Calculated properties

N-doped Rh(111)/bcc Ta(110) coincidence interface, 0.75 nm² of interface per solute atom, supercell with 6:5 surface cells, rotation angle 19.5°, in-plane strains in Ta of -0.4% and -2.4% by r2SCAN (remark: this method missed its lab check; an idealized interface, with no sites tried inside the Ta; the host has moments that may be an artifact; the conductor would break within itself first) => Rice-Wang change in the work of separation per solute atom (negative if embrittling) (solute on the Ta fracture surface) -1.12 eV, change in the work of separation per area (solute on the Ta fracture surface) -0.24 J/m²
Ru replacing Mo at the (211) twin in C11b-structured MoSi₂, areal solute density 1/0.85 nm⁻² by PBEsol (remark: not checked against measurements) => Rice-Wang change in the work of separation per solute atom (negative if embrittling) (solute at its most stable site on either fracture surface) -1.04 eV
Si at the coincidence interface of Mo(110) with N-terminated WC-type TaN(0001), one solute atom per 1.05 nm², matched at 15:14 surface cells, rotated by 0.4°, TaN strained by 1.4% and -0.7% by RPBE (remark: the same calculation in r2SCAN missed its lab check; an idealized interface, with no sites tried inside the TaN; the fracture surfaces are metastable) => Rice-Wang change in the work of separation per solute atom (negative if embrittling) (solute on the Mo fracture surface) -1.18 eV
Nb impurity at the Σ5 (310)[001] symmetric tilt grain boundary in face-centered cubic Cu, areal solute density 1/0.81 nm⁻² by r2SCAN (remark: only its sign was checked against measurements) => Rice-Wang change in the work of separation per solute atom (negative if embrittling) (solute at its most stable site on either fracture surface) 0.84 eV, change in the work of separation per area (solute at its most stable site on either fracture surface) 0.17 J/m²